r2SCAN, from the optical spectrum gives CaLaNi2 [Amm2] a Drude plasma frequency of 3.47 eV.
DFT-r2SCAN gives the (101) surface of Ba2Ag3InSn4 [P-4m2] a specific surface energy of 0.63 J/m^2.
DFT-r2SCAN predicts that Cu2CdSiSe3S [Cm] has an ε∞ (r2SCAN) of 7.97.
HSEsol gives Ba3SeO6 [C2/m] a static k value of 17.8.